hexagonal intermetallic NiIn6Bi2(10-10) (P-62m), 20.6 Å film
functional: LDA
remark: doubtful: it includes the strain energy of another functional's geometry
surface energy: 0.5 J/m2

tetragonal palladium nickel germanide (PdNiGe) (P4/nmm), substitutional Al on the Pd site (Al_Pd), 1 in 8
functional: HSE06
substitution energy: 2.1 eV

HfSnO4, (001) film, about 10 Å thick (on the ordered crystal's own axes), with S for the outermost O
functional: GAM
electron affinity: 5.5 eV

Cu4MnTeSe3 (Cm)
functional: PBEsol
volume: 20 Å³/atom

monoclinic Pt3Si(1 1 0), 13.6 Å film
functional: PBEsol
work function: 5.5 eV

tetragonal Ge (germanium) (P4_32_12)
functional: r²SCAN
lattice constant a: 5.949 Å
lattice constant c: 7.088 Å
experimental value: a = 5.93, c = 6.98 Å (γ, tP12, metastable, decompressed from β-Ge)

rhombohedral intermetallic Au2AgSn4 (R-3m)
functional: r²SCAN
volume: 24 Å³/atom

rhombohedral CdAl4P4Se (R3m), neutral P monovacancy (V_P) (site 2 of 4), 40-atom cell
functional: rev-vdW-DF2
remark: doubtful: the moment doesn't fit the electron count, so bands are partly filled on this k-mesh
net spin moment of the cell: 0.556 μB
largest spin moment on one atom: 0.030 μB

TiSn4S2Se8 (P3m1)
functional: r²SCAN+rVV10
calculated widest gap near the Fermi level: 0.309 eV
calculated gap between filled and empty levels: 0.309 eV

tetragonal intermetallic MgNi2Al(1 1 0) (P4/mmm), 8.1 Å film
functional: HSEsol
remark: doubtful: it includes the strain energy of another functional's geometry
surface energy: 1.6 J/m2

tetragonal intermetallic VPd5Au2 (I4/mmm), neutral vanadium monovacancy (v_V), 32-atom cell
functional: r²SCAN
mean outward shift of the defect site's first shell of neighbours: 0.018 Å
largest shift of a host atom: 0.067 Å

V3Ga2, (100) film, about 10 Å thick, with Zn for the outermost Ga
functional: PBEsol
work function: 4.1 eV

orthorhombic MgSiN2 (Pna21), Se substituting for N (site 1 of 2), 1 in 16
functional: DD-r²SCANH
calculated widest gap near the Fermi level: 3.168 eV
calculated gap between filled and empty levels: 2.580 eV
net spin moment of the cell: 1 μB
largest spin moment on one atom: 0.156 μB
experimental value: undoped MgSiN2 (Pna21): band gap = 5.6 eV (X-ray emission and absorption)

barium yttrium sulfide (Ba2YS3), (10-10) thin film, about 14 Å thick (on the ordered crystal's own axes), with Pb for the outermost Ba
functional: HSE06
work function: 3.7 eV

rhombohedral magnesium lead selenide (MgPbSe2) (R3m), (11-20) surface plane, 6.0 Å film
functional: mBEEF
electron affinity: 3.4 eV

cubic intermetallic NbPdCu4 (F-43m), substitutional Mn on the Nb site (Mn_Nb), 1 in 4
functional: r²SCAN
lattice constant a: 6.763 Å
mean distance from the doped site to its 16 nearest neighbours: 2.844 Å
change in volume per atom: -0.033 %